SiC [F-43m, cubic], Ge_Si at the Si core of the 90° Shockley partial dislocation, Burgers vector 1/6⟨112⟩, line along ⟨110⟩, glide plane (111), core structure: glide set, with the double-period reconstruction, one defect per 12.3 Å of line
functional: HSE06 on r2SCAN geometries
remark: not checked against measurements
stable q (core site, EF − EV = Eg/2): 0.00 e
ground-state charge of the defect in bulk material away from the dislocation, EF at the middle of the band gap: 0.00 e

Ge [Fd-3m, cubic], substitutional N on the Ge site at the 90° Shockley partial dislocation, Burgers vector 1/6⟨112⟩, line along ⟨110⟩, glide plane (111), core structure: glide set, with the double-period reconstruction, one defect per 16.1 Å of line
functional: HSE06 on r2SCAN geometries
remark: not checked against measurements; an electronic state is unsure
stable q (core site, EF − EV = Eg/2): -1 e
ground-state charge of the defect in bulk material away from the dislocation, EF at the middle of the band gap: -1 e
ε(+1/-1) − E_VBM,bulk at the core: 0.22 eV
Fermi level above the bulk VBM at which the defect in the bulk changes between charge states +1 and 0: 0.34 eV
Fermi level above the bulk VBM at which the defect in the bulk changes between charge states 0 and -1: 0.36 eV